First-principles data

tetragonal InGaS₂ (indium gallium sulfide) (I4/mcm) by DFT (LDA) => formation energy per atom -0.6 eV atom⁻¹
cubic CdZn₃S₄ (cadmium zinc sulfide) (P-43m) by DFT (PBEsol) => formation energy per atom -0.8 eV atom⁻¹
orthorhombic Rb₂Ag₂HfS₄ (rubidium silver hafnium sulfide) (C222) by DFT (PBEsol) => formation energy per atom -1.1 eV atom⁻¹
CdZn3Se4 (R3m) by hybrid DFT (HSE06) => formation energy per atom -0.8 eV atom⁻¹